Computed values

Cd₃TeS₂ [Fdd2, no. 43] by r2SCAN+rVV10 -> ΔE_hull 23 meV atom⁻¹, atomization energy per atom 2.78 eV atom⁻¹, crystallographic density Dx 5.25 g/cm3, formation energy with SOC -0.669 eV atom⁻¹